Simulation summary

Calculations on the (20-21) surface of ScRuP (space group P-62m) with r2SCAN yield an E_surf of 1.85 J/m². Calculations on the corundum-type In₂O₃(011̄2) surface with r2SCAN+rVV10 yield an E_surf of 1.53 J/m². Calculations on the trigonal CaMg₂Bi₂(101̄2) surface (space group P3̄m1, trigonal) with r2SCAN yield an E_surf of 0.55 J/m². Calculations on the tetragonal In₂AlSb₃(100) surface (space group I4̄m2, tetragonal) with r2SCAN yield an E_surf of 0.50 J/m². With r2SCAN, we obtain for the orthorhombic Mn₃Al₄(100) surface (space group Immm, orthorhombic) an E_surf of 1.24 J/m². Calculations on the tetragonal Ca₂GaPN₄(110) surface (space group I4̄, tetragonal) with r2SCAN (remark: may be polar) yield an E_surf of 1.63 J/m². With r2SCAN+rVV10, we obtain for the hexagonal HfSe(213̄0) surface (space group P6̄m2, hexagonal) an E_surf of 1.91 J/m². Calculations on the orthorhombic Er₃GaS₆(110) surface (space group Pnnm, orthorhombic) with r2SCAN (remark: perhaps lowered by a distortion) yield an E_surf of 0.70 J/m². With r2SCAN+rVV10, we obtain for the antifluorite Li₂Se(331) surface (space group Fm3̄m, cubic) an E_surf of 0.54 J/m². With r2SCAN, we obtain for the (111) surface of Cs2K4Zn2O5 (space group C2/m) an E_surf of 0.26 J/m². Calculations on the hexagonal UCo₄B(0001) surface (space group P6/mmm, hexagonal) with r2SCAN yield an E_surf of 2.29 J/m². Calculations on the (111) surface of Fe6Ge5 (space group C2/m) with r2SCAN yield an E_surf of 1.12 J/m². Calculations on the tetragonal Fe₅Pt₄(109) surface (space group I4/mmm, tetragonal) with r2SCAN yield an E_surf of 1.85 J/m². With r2SCAN, we obtain for the triclinic Y₁₇InIr₆O₃₆(001) surface (space group P1, triclinic) (remark: may be polar) an E_surf of 1.34 J/m². Calculations on the (10-17) surface of Ti4CuN2 (space group R-3m) with r2SCAN yield an E_surf of 1.73 J/m². With r2SCAN, we obtain for the (102) surface of Tb2AgSi3 (space group Fmmm) an E_surf of 1.16 J/m².